DFT results

Compound, Symmetry, Case, Functional, Remark, Result
RhCo₂NiAl₄, No. 166, "Pb_Al defect (8-fold site), 3.57% Pb-doped", PBEsol, -, N(E) within ~0.4 eV of EF 0.507 states/eV per atom; spin polarisation in the vicinity of the Fermi level 0.70 %; total magnetic moment per cell 9.213 Bohr magnetons; highest spin moment of any atom 0.541 Bohr magnetons
TiCu9In2, R-3m, "Ge substituting for In, 1 in 8", PBEsol, -, N(E) within ~0.4 eV of EF 0.521 states/eV per atom
AgCu₂SbSe₄, No. 121, "Bi_Sb defect, 1/4 substitution", PBEsol, -, N(E) within ~0.4 eV of EF 0.407 states/eV per atom
Y₃AlSe₂, No. 71, "(001) facet, 19.0 Å slab", BLYP, doubtful: it includes the strain energy of another functional's geometry, surface energy 0.7 J/m^2